Ga7N2P2As3 (P1), neutral P-on-N antisite (site 1 of 2), 28-atom cell / r2SCAN / average outward displacement of the defect's nearest neighbors: 0.268 Å / largest displacement magnitude among host-lattice atoms: 0.322 Å
AgCu<sub>4</sub>Zn<sub>5</sub> (P4/mmm, #123), (110) surface, 4.0 Å thick / r2SCAN / surface energy γ: 1.23 J/m²
4H-zinc sulfide, substitutional lead on the zinc site (Pb<sub>Zn</sub>) (site 1 of 2), on 1 of 16 sublattice sites / HISS / calculated maximum bandgap in the neighbourhood of the Fermi energy: 2.381 eV / calculated highest occupied to lowest unoccupied eigenvalue gap: 2.381 eV; vs measured: undoped ZnS (4H, P63mc): band gap = 3.85 eV
ordered In<sub>0.5</sub>Ga<sub>0.5</sub>Se (P-6m2, #187), neutral indium on the selenium site (In<sub>Se</sub>) (site 1 of 4), 48-atom host supercell / LDA (remark: doubtful) / net spin magnetization integrated over the cell: 0.364 μB / largest atomic spin magnetic moment: 0.067 μB
InMnI3 (C2/m) / HSE12 (remark: not the ground state) / largest atomic spin magnetic moment: 4.589 μB
TiTa<sub>2</sub>Nb<sub>2</sub> (C2/m, #12) / r2SCAN+SOC / DOS within ~0.2 eV of E<sub>F</sub>: 1.431 states/eV per atom
half-Heusler ZrPdGe (F-43m, #216), (110) surface, 4.3 Å thick / HISS / calculated smallest valence-to-conduction band gap at the same k-point: 1.086 eV
PoSbBr (P3m1, #156) / TASK / calculated band gap E<sub>g</sub>: 0.89 eV
Ti<sub>3</sub>Si<sub>2</sub>Ge<sub>4</sub> (C2, #5) / r2SCAN / formation energy per atom: -0.41 eV atom⁻¹
SrAgTeF (P4/nmm, #129), (100) surface, 10.7 Å thick / PBEsol / ionisation energy: 3.34 eV
Sr2Au3AgAl4 (C222), Ga substituting for Al (site 3 of 3), 1 in 12 / r2SCAN / substitution energy: -0.05 eV
SrPt<sub>2</sub>In<sub>3</sub> (Cmcm, #63) / PET-MAD-S 1.6 (machine-learned potential) (remark: without LO-TO splitting) / highest phonon wavenumber at q = 0 (without LO–TO splitting): 200 1/cm
Hf<sub>2</sub>Au<sub>2</sub>In (P4<sub>2</sub>/mnm, #136) / PET-OMat-S (machine-learned potential) / bulk elastic modulus: 129 GPa
Ta3PbS6 (P63/mcm), Sb substituting for Ta (site 1 of 2), 1 in 12 / PBEsol / DOS within ~0.4 eV of E<sub>F</sub>: 0.312 states/eV per atom
K2ScRuO6 (Fm-3m), Rb substituting for K, 1 in 8 / HSE06 (remark: doubtful: it includes the strain energy of another functional's geometry) / substitution energy: 0.41 eV
ordered Sn<sub>0.1</sub>Ge<sub>0.1</sub>Si<sub>0.8</sub> (Cm, #8) / r2SCAN / reciprocal of the direction-averaged inverse hole effective mass: 0.214 m0
Ni<sub>2</sub>AgCuAl<sub>6</sub> (P3m1, #156), (11-20) surface, 6.2 Å thick / r2SCAN / nearest-neighbor distance averaged over all atoms: 2.422 Å / film thickness (nucleus to nucleus): 4.530 Å / shortest interatomic contact: 2.354 Å
AuAg<sub>15</sub>In<sub>4</sub> (P4/mmm, #123), neutral silver vacancy (V<sub>Ag</sub>) (site 5 of 6), 40-atom host supercell / PBEsol / DOS within ~0.4 eV of E<sub>F</sub>: 0.306 states/eV per atom
In<sub>6</sub>GaAs<sub>3</sub>Sb<sub>4</sub> (P1, #1), substitutional phosphorus on the arsenic site (P<sub>As</sub>) (next to 1 Ga and 3 In), on 1 of 6 sublattice sites / PBEsol / substitution energy: 0.06 eV
Pb<sub>2</sub>CdSnSe<sub>4</sub> (R3m, #160), (11-20) surface, 10.5 Å thick / LDA / CBM depth below vacuum: 4.45 eV
barium orthosilicate (P2<sub>1</sub>/m, #11), (010) surface, 5.7 Å thick / HSE06 / ionisation energy: 5.36 eV
red lead (Pbam, #55), substitutional lutetium on the lead site (Lu<sub>Pb</sub>) (site 2 of 2), on 1 of 12 sublattice sites / r2SCAN / a-axis lattice constant: 6.600 Å / b-axis lattice constant: 10.15 Å / cell length c: 3.478 Å / ⟨d<sub>NN</sub>⟩ (dopant site, 6-fold coordination): 2.280 Å / relative change in volume per atom: -2.353 %
CuBiO<sub>2</sub> (C2/m, #12), (010) surface, 9.0 Å thick / HSE06 / nearest-neighbor distance averaged over all atoms: 1.883 Å / film thickness (nucleus to nucleus): 7.255 Å / shortest interatomic contact: 1.799 Å
CaGeSeO6 (P312) / r2SCAN (remark: doubtful) / reciprocal of the direction-averaged inverse hole effective mass: 5.796 m0